First-principles data

Formula	System	Method	Remark	¹³⁹La Fermi contact hyperfine coupling [MHz]	b(¹³⁹La) (A∥ = a_iso + 2b) [MHz]
hexagonal lanthanum sesquioxide	vacancy-Hf pair (v_{O}–Hf_{La}), charge 0, spin 1/2, on the O site with 4 La at a mean 2.39 Å, about Cs symmetry, nucleus: La with 6 O at 2.34 to 2.76 Å, 3.86 Å from the atom with the most spin	DD-PBE0 on HSE06 geometries	hardly checked against measurements for such a metal; this charge is never the stable one; the orbital term is left out, and may be large; the isotropic part lacks core polarization	96.9	13.7